* (10-10) facet of β-Si3N4, bare before replacement of 2 N by 3 O at 0.8 nm⁻², recoil ejection of Si from the surface, θ = 0° kick along the outward normal to Si, 22.26 eV, anchored by 3 Si-N and 1 Si-O bonds, 2.20 Å below the highest atom, 1.32 nm² cell, 0 K, single trajectory: r2SCAN molecular dynamics increase in potential energy at t = 39.12 fs 14.97 eV, increase in potential energy at t = 49.34 fs 16.81 eV, increase in potential energy at t = 59.2 fs 17.39 eV, increase in potential energy at t = 74.84 fs 18.12 eV, increase in potential energy at t = 89.36 fs 17.95 eV, increase in potential energy at t = 107.17 fs 18.30 eV